Compound; Symmetry; System; Theory; Work function [eV]
Ta4TiC5; Immm; (010) facet, slab thickness = 8.8 Å; N12; 3.29